Simulation summary

Within r2SCAN+rVV10, La₂RuC (No. 71) is found to have a ρλ along the worst axis of 39.7 ×10⁻¹⁶ Ω m². Zr₄Cu₃Au (No. 25) was studied in r2SCAN, where its ρλ along the worst axis equals 22.6 ×10⁻¹⁶ Ω m² and its spin polarization P of the electric current equals 0.0 %.